DFT results

Ir (Fm3̄m), cleavage fracture on a (111) plane decorated with Be_Ir substitutional defects, 3.91 Be atoms/nm² (1 per 4 primitive surface cells), charge-neutral supercell, cleaved between atomic layers 2.22 Å apart by DFT (r2SCAN) → traction (at a rigid opening of 0.25 Å) 35.9 GPa, traction (at a rigid opening of 0.45 Å) 42.1 GPa, traction (at a rigid opening of 0.65 Å) 39.3 GPa, traction (at a rigid opening of 0.9 Å) 31.4 GPa, traction (at a rigid opening of 1.4 Å) 16.3 GPa, traction (at a rigid opening of 2.2 Å) 4.79 GPa
Al1 N1 (P6₃mc), cleavage fracture on a (101̄0) plane decorated with Sn_Al substitutional defects, wurtzite, 1.62 Sn atoms/nm² (1 per 4 primitive surface cells), charge-neutral supercell, cleaved across an interlayer spacing of 1.79 Å, both faces terminated by Al and N by DFT (r2SCAN) → traction (at a rigid opening of 0.25 Å) 33.8 GPa, traction (at a rigid opening of 0.45 Å) 39.1 GPa, traction (at a rigid opening of 0.65 Å) 37.0 GPa, traction (at a rigid opening of 0.9 Å) 30.6 GPa, traction (at a rigid opening of 1.4 Å) 17.0 GPa, traction (at a rigid opening of 2.2 Å) 5.29 GPa
Bi (R3̄m), cleavage fracture on (112̄0) planes, A7 lattice, split between adjacent planes of atoms spaced 2.27 Å apart by DFT (r2SCAN) → traction (at a rigid opening of 0.15 Å) 3.43 GPa, traction (at a rigid opening of 0.3 Å) 5.72 GPa, traction (at a rigid opening of 0.45 Å) 7.11 GPa, traction (at a rigid opening of 0.6 Å) 7.78 GPa, traction (at a rigid opening of 0.72 Å) 7.92 GPa, traction (at a rigid opening of 0.8 Å) 7.88 GPa
Mo (Im3̄m), cleavage fracture on a (100) plane decorated with S_Mo substitutional defects, 2.52 S atoms/nm² (1 per 4 primitive surface cells), charge-neutral supercell, cleaved between atomic layers 1.58 Å apart by DFT (r2SCAN) (remark: r2SCAN probably overstates the clean faces' magnetism) → traction (at a rigid opening of 2.2 Å) 10.3 GPa
TaSi2 (P6222), cleavage on the (0001) plane, C40 structure, cut between atomic planes 2.19 Å apart, with Ta and Si outermost on both sides by DFT (r2SCAN) → traction (at a rigid opening of 1.05 Å) 29.8 GPa, traction (at a rigid opening of 1.4 Å) 18.6 GPa, traction (at a rigid opening of 1.9 Å) 7.31 GPa, traction (at a rigid opening of 2.6 Å) 2.16 GPa, traction (at a rigid opening of 3.6 Å) 0.56 GPa
F2 Sr1 (Fm3̄m), cleavage fracture on (111) planes, cubic fluorite phase, cleavage between two adjacent F planes spaced 1.67 Å apart by DFT (r2SCAN) → traction (at a rigid opening of 0.15 Å) 5.55 GPa, traction (at a rigid opening of 0.3 Å) 7.46 GPa, traction (at a rigid opening of 0.41 Å) 7.82 GPa, traction (at a rigid opening of 0.45 Å) 7.73 GPa, traction (at a rigid opening of 0.6 Å) 7.05 GPa, traction (at a rigid opening of 0.8 Å) 5.81 GPa
Pt1 Si1 (Pnma), cleavage fracture on (101) planes, MnP-type, b < a < c, cleaved between atomic layers 0.78 Å apart, both faces Si-terminated by DFT (r2SCAN) (remark: in r2SCAN the structure is unstable, or nearly so, even before it's strained) → traction (at a rigid opening of 1.05 Å) 17.5 GPa, traction (at a rigid opening of 1.4 Å) 8.30 GPa, traction (at a rigid opening of 1.9 Å) 3.42 GPa, traction (at a rigid opening of 2.6 Å) 1.37 GPa, traction (at a rigid opening of 3.6 Å) 0.47 GPa
Ba1 O3 Ti1 (P4mm), cleavage fracture on (110) planes, tetragonal perovskite-type, separation through a shared atomic plane whose atoms go partly to each side, symmetric O termination by DFT (r2SCAN) (remark: in r2SCAN the structure is unstable, or nearly so, even before it's strained; this cut was chosen for its relaxed work, and a flat one may break fewer bonds) → traction (at a rigid opening of 0.15 Å) 16.0 GPa, traction (at a rigid opening of 0.3 Å) 24.7 GPa, traction (at a rigid opening of 0.45 Å) 28.4 GPa, traction (at a rigid opening of 0.55 Å) 28.9 GPa, traction (at a rigid opening of 0.6 Å) 28.8 GPa, traction (at a rigid opening of 0.8 Å) 26.9 GPa
Mo1 Si2 (I4/mmm), cleavage fracture on a (001) plane decorated with As_Si substitutional defects, C11b structure, 2.44 As per nm² or 1 per 4 primitive cells of the plane, charge-neutral cell, cleaved between atomic planes 1.33 Å apart, Si-terminated on both sides by DFT (r2SCAN) → traction (at a rigid opening of 0.25 Å) 25.5 GPa, traction (at a rigid opening of 0.45 Å) 32.0 GPa, traction (at a rigid opening of 0.56 Å) 32.8 GPa, traction (at a rigid opening of 0.65 Å) 32.4 GPa, traction (at a rigid opening of 0.9 Å) 28.1 GPa, traction (at a rigid opening of 1.4 Å) 14.9 GPa
Cu (Fm3̄m), cleavage fracture on a (111) plane decorated with Mn_Cu substitutional defects, 6.03 Mn atoms/nm² (1 per 3 primitive surface cells), charge-neutral supercell, cleaved between atomic layers 2.06 Å apart by DFT (r2SCAN) → traction (at a rigid opening of 2.2 Å) 4.00 GPa